Compound & Symmetry & System & Theory & Remark & Principal ¹¹¹Cd hyperfine value (smallest in size) [MHz] & Principal ¹¹¹Cd hyperfine value (middle in size) [MHz] & Principal ¹¹¹Cd hyperfine value (largest in size) [MHz] \\
\hline
wurtzite GaN & P63mc & Cd on Ga's site next to Sn on Ga's site, charge +1, spin 1/2, about Cs symmetry, nucleus: Cd with 4 N at 2.13 to 2.25 Å, part of the defect, 2.25 Å from the atom with the most spin & hybrid DFT (HSE06) & the isotropic part lacks core polarization & 319 & 470 & 477 \\